DFT-HSE06 predicts that a (100) surface slab of HgZnSe2 (about 11 Å thick ({10-10} on the underlying hexagonal axes), with Te for the outermost Se) has a calculated band gap Eg of 1.25 eV.